First-principles data

Q: What does GW (G0W0@r²SCAN) give for a neutral vacant germanium site (site 1 of 2) in GeNO<sub>2</sub> in Pm (32-atom cell)?
A: The theoretical gap between filled and empty levels is 3.202 eV.

Q: What does r2SCAN give for a neutral vacant calcium site in CaMg<sub>4</sub>Rh in Pmma (48-atom cell)?
A: The density of states within about 0.4 eV of the Fermi level is 0.507 states/eV per atom.

Task: estimate the r2SCAN result for the (11-20) face of Sc<sub>2</sub>AsSe in R-3m (3.8 Å film).
Answer: work function 3.3 eV

Task: estimate the r2SCAN result for LiWF6 in Fm-3m (remark: doubtful: the average over energy may be far from the value at the Fermi level itself, and can even change the other way).
Answer: density of states within about 0.4 eV of the Fermi level 0.982 states/eV per atom

Q: What does HSE06 give for Nb<sub>2</sub>Rh<sub>3</sub>Zn in P4/mmm?
A: The density of states within about 0.2 eV of the Fermi level is 0.635 states/eV per atom.

Q: What does r²SCAN+D3(BJ) give for the (010) surface of Zr2ZnSi in Amm2 (9.5 Å film)?
A: The density of states within about 0.2 eV of the Fermi level is 0.740 states/eV per atom.

Task: estimate the HSE06 result for La<sub>2</sub>SbO<sub>2</sub> in I4/mmm.
Answer: density of states within about 0.2 eV of the Fermi level 0.147 states/eV per atom

Task: estimate the r2SCAN result for lead substituting for germanium in V<sub>6</sub>AlGe in Pm-3 (1 in 4).
Answer: density of states within about 0.4 eV of the Fermi level 1.154 states/eV per atom, spin polarisation near the Fermi level -16.28 %, net spin moment of the cell 9.696 μB and largest spin moment on one atom 0.454 μB

Task: estimate the PBEsol result for the (010) face of Mg<sub>3</sub>Ga<sub>2</sub>Al in Ibam (21.3 Å film) (remark: doubtful).
Answer: density of states within about 0.2 eV of the Fermi level 0.327 states/eV per atom

Task: estimate the r²SCAN0 result for RbMgBi in P4/nmm.
Answer: theoretical widest gap near the Fermi level 1.733 eV and theoretical gap between filled and empty levels 1.733 eV

Q: What does HSE06 give for the (010) surface of InNbO4 in P2/c (17.4 Å film)?
A: The surface energy is 0.7 J/m².

Q: What does PBEsol give for the (100) surface of RaAg2SnSe4 in I222 (10.5 Å film) (remark: doubtful: the cells may differ in a second way, such as a distortion that only some of them made, so their differences needn't come from the stated change)?
A: The electron affinity is 4.3 eV.

Task: estimate the PBEsol+DMFT result for a neutral Se vacancy in Ni3Bi2Se2 in I213 (28-atom cell).
Answer: largest lasting moment of a d shell in the paramagnet 0.059 μB and largest instantaneous moment of a d shell 0.989 μB

Task: estimate the r2SCAN result for Ti<sub>2</sub>CoPd in Cmmm.
Answer: elastic Debye temperature 354.8 K

Q: What does optPBE-vdW give for a neutral platinum antisite on the hafnium site in Hf<sub>2</sub>TiPt<sub>9</sub> in P4/mmm (48-atom cell)?
A: The density of states within about 0.4 eV of the Fermi level is 0.432 states/eV per atom.

Task: estimate the HSE06 result for Al<sub>2</sub>WO<sub>6</sub> in P-31m.
Answer: theoretical widest gap near the Fermi level 3.317 eV and theoretical gap between filled and empty levels 3.317 eV